DFT results

Q: What does r²SCAN give for dilute-limit Sn incorporation in rock-salt hafnium mononitride?
A: The heat of solution of Sn on N's site is 7.66 eV, the heat of solution of Sn on N's site at saturation is 7.95 eV and the change of volume by one atom of Sn on N's site is 23.3 Å³.